At the r²SCAN level, the Be-In pair (BeGa–InGa) in wurtzite GaN (P63mc) (charge -1) shows a Bader atomic charge at a single N site (distance to defect centre: 3.5 Å) of -1.61 e, a Bader atomic charge at a single N site (distance to defect centre: 3.6 Å) of -1.61 e, a Ga Bader charge averaged over 4 atoms located 4.1 Å from the center of the defect of 1.60 e and a Bader atomic charge at a single Ga site (distance to defect centre: 4.7 Å) of 1.60 e.